DFT-r2SCAN run on diffusion of the Si vacancy along the (110) twin boundary in MnP-type NiSi (remark: not checked against measurements) finished: segregation energy relative to the same defect in bulk NiSi (negative = favourable) = -0.63 eV
RPBE+D4 run on diffusion of the Ni self-interstitial along the coincidence interface of Pnma NiSi(010) with two sheets of graphene, 4:21 interface supercell, layers twisted by 12.6°, graphene lattice strained 2.4% and 1% (remark: the same calculation in r2SCAN missed its lab check; an idealized interface; its dispersion energy is unsure) finished: segregation energy relative to the same defect in bulk NiSi (negative = favourable) = -1.30 eV